{"compound": "tetragonal KCu2VO4", "space_group": "I-42m", "method": "AM05", "remark": "without LO-TO splitting", "ω_max(Γ) [cm⁻¹]": 714}
{"compound": "orthorhombic Zr4Mo4Al3Ga", "space_group": "Amm2", "system": "ε_biax = -1.2% in the (001) plane", "method": "PET-OMat-S (machine-learned potential)", "remark": "without LO-TO splitting", "ω_max(Γ) [cm⁻¹]": 366}
{"compound": "orthorhombic Ga3BNSb3", "space_group": "Amm2", "method": "vdW-DF2", "remark": "without LO-TO splitting", "ω_max(Γ) [cm⁻¹]": 538}
{"compound": "hexagonal NaZnP", "space_group": "P-6m2", "method": "MACE-MPA-0+D3(BJ) (machine-learned potential)", "remark": "without LO-TO splitting", "ω_max(Γ) [cm⁻¹]": 329}